First-principles data

Ce1 Rb2 Se4 Th1 (P2/m) was studied in r2SCAN+rVV10, where its E_form equals -1.89 eV atom⁻¹.
Within r2SCAN+rVV10, C13H8Cl2O (C2/c) is found to have an E_form of -0.09 eV atom⁻¹.
Hf1 In6 La1 (P4/mmm) was studied in r²SCAN, where its E_form equals -0.37 eV atom⁻¹.
Cr1 F8 Pb2 Sr1 (P-1) was studied in r2SCAN+U, where its E_form equals -3.00 eV atom⁻¹.
RbZnRhF6 (Imma) was studied in r²SCAN, where its E_form equals -2.39 eV atom⁻¹.
Al1 Fe2 Sc2 (Immm) was studied in r²SCAN, where its E_form equals -0.16 eV atom⁻¹.
Within r2SCAN+rVV10, Ba3Sr2Cl10 (R-3m) is found to have an E_form of -2.97 eV atom⁻¹.
Within r²SCAN, Rh4 Sn2 Sr1 (P42/mnm) is found to have an E_form of -0.46 eV atom⁻¹.